Simulation summary

r2SCAN+U run on Sr₃Cr₂HfO₉ in C2 finished: 11 component of the elastic stiffness tensor in Voigt notation = 332 GPa, 12 component of the elastic stiffness tensor in Voigt notation = 104 GPa, 13 component of the elastic stiffness tensor in Voigt notation = 109 GPa, 22 component of the elastic stiffness tensor in Voigt notation = 317 GPa, 23 component of the elastic stiffness tensor in Voigt notation = 105 GPa, 33 component of the elastic stiffness tensor in Voigt notation = 315 GPa
r²SCAN run on ordered PtIn₀.₅Ga₁.₅ in Pmc2₁ finished: 4s orbital population per Ga atom (occupied states) = 1.1, centroid of the occupied Ga 4s PDOS (E_F = 0) = -6.74 eV, 4p orbital population per Ga atom (occupied states) = 2.0, centroid of the occupied Ga 4p PDOS (E_F = 0) = -4.48 eV
r2SCAN+U run on LuPuO₄ in P4/mmm finished: E_form = -3.5 eV per atom
r2SCAN+rVV10 run on BaSbO₂I in Cmcm finished: energy spacing of the two uppermost valence bands = 0.84 eV
r²SCAN run on CaSc2O4 in Pnma finished: b-axis electron effective mass = 0.65 m_e, electron effective mass along c = 1.3 m_e, conduction-band effective mass along a = 2.0 m_e
r²SCAN run on Hf₂TiAgN in P4/mmm finished: g(E_F) = 0.37 per eV per atom
r2SCAN+rVV10 run on SrGa₂I₆ in R3 finished: electron effective mass m_n* (density of states) = 4.3 m_e, effective density of states at the conduction band edge at room temperature = 2.3e+20 per cm³, CB1–CB2 separation = 0.57 eV, hole effective mass = 2.4 m_e, m_dh* = 5.1 m_e, effective DOS N_v (T = 300 K) = 2.9e+20 per cm³
r²SCAN run on Ta₄NbMo₃ in Pmmm finished: nearest-neighbour Ta–Mo distance = 2.75 Å, nearest-neighbour Ta–Nb distance = 2.80 Å
r²SCAN run on Ti₈CoAl₂ in Immm finished: E_form = -0.2 eV per atom
r²SCAN run on BaLaN₄ in C2 finished: mean atoms-in-molecules (AIM) charge on Ba = 1.38 e, mean atoms-in-molecules (AIM) charge on La = 1.79 e, mean atoms-in-molecules (AIM) charge on N = -0.79 e
r²SCAN run on Sr2Au4InAl3 in P-4m2 finished: maximum ρλ over the transport axes = 36.8 ×10⁻¹⁶ Ω m²
r2SCAN+U shifted to the HSE06 gap run on CaNiP₂O₇ in P1̄ finished: direct absorption onset at α = 1 μm⁻¹ = 5.76 eV, calculated offset of the absorption onset above the band gap = 0.06 eV, direct absorption onset at α = 10 μm⁻¹ = 6.72 eV, linear absorption coefficient (direct transitions, 589 nm) = 0.00 per μm, ideal solar conversion efficiency of a 0.5 micron thick PV cell without phonon-assisted absorption = 0.0 %
r²SCAN run on Ag6InAl in P4/mmm (remark: metallic, and in good metals electrons carry most of the heat) finished: electronic part of the thermal conductivity at room temperature derived from the electrical resistivity via the W–F law = 120 W/(m K), bulk-to-shear modulus ratio = 4.22, compressional wave velocity = 3.74 km s⁻¹, S-wave velocity V_S = 1.59 km s⁻¹, v_m = 1.80 km s⁻¹, T_D = 206 K, amorphous limit of the lattice thermal conductivity = 0.57 W/(m K)
r2SCAN+rVV10 run on TiTaSe in P4/nmm finished: interband ε_2 at 0.5 eV = 23, interband ε_2 at 0.75 eV = 17, interband ε_2 at 1 eV = 32, interband ε_2 at 1.25 eV = 24, interband ε_2 at 1.5 eV = 14, interband ε_2 at 2 eV = 13
r²SCAN run on LiAlS2 in Pna21 finished: electric field gradient (EFG) V_zz at lithium nuclei = 0.031 ×10²¹ V/m², asymmetry parameter η of the Li EFG tensor = 0.72, magnitude of C_Q(Li) = 0.030 MHz, highest Li NQR frequency = 0.016 MHz, electric field gradient (EFG) V_zz at aluminum nuclei = -0.168 ×10²¹ V/m², asymmetry parameter η of the Al EFG tensor = 0.43
r2SCAN+rVV10 run on La₂YAs₃ in P3̄m1 finished: mean atoms-in-molecules (AIM) charge on La = 1.67 e, mean atoms-in-molecules (AIM) charge on Y = 1.84 e, mean atoms-in-molecules (AIM) charge on As = -1.72 e
r2SCAN+rVV10 run on Cs₃Bi in Fm3̄m finished: calculated band gap E_g = 0.9 eV; vs experimental value: band gap = 0.55 eV (β)
r2SCAN with spin–orbit coupling run on stannite Cu₂ZnGeS₄ finished: bandgap (r2SCAN, SOC included) = 0.76 eV; vs experimental value: band gap = 2.25 eV (stannite, 300 K, direct)
r2SCAN+rVV10 run on HfZrBiSb in P3̄m1 finished: real part ε_1 of the complex permittivity for 633 nm light = 2.6, imaginary part of the dielectric function at 633 nm = 16
r²SCAN run on CuAg₁₂Au₃ in P4/mmm finished: unscreened intraband plasma energy = 8.08 eV, smallest eigenvalue of the unscreened plasma frequency tensor = 8.01 eV, plasmonic quality factor −ε_1/ε_2 at 633 nm = 11, solar absorptance α_s (opaque) = 12 %, T_vis of a 10 nm film = 61 %, spectral extent of optical hyperbolicity = 0.00 eV
r²SCAN run on LiNbTeO₆ in R3 finished: nearest-neighbour Te–O distance = 1.90 Å, nearest-neighbour Nb–O distance = 1.92 Å, nearest-neighbour Li–O distance = 1.98 Å
r²SCAN run on ScInTeO₆ in P3̄1c finished: E_form = -2.1 eV per atom
r²SCAN run on Sr₂LaZn₃ in Cmmm finished: maximum ρλ over the transport axes = 38.3 ×10⁻¹⁶ Ω m²
r²SCAN run on CaAg₈In₄ in I4/mmm finished: E_form = -0.1 eV per atom